chalcopyrite silver aluminium sulfide by HSE06 => calculated band gap 3.16 eV; vs experiment: band gap 3.13 eV (chalcopyrite)
Zr9Au4C6 (R-3m) by r²SCAN => magnetic moment 0.00 μB per atom
MoPt₅Si (P4/mmm, tetragonal) by r²SCAN => shear modulus 88 GPa, Young's modulus 235 GPa
Cd₂₉In₂S₈Se₂₄(101) surface (P-42m, tetragonal) by r²SCAN+rVV10 => surface energy 0.52 J/m²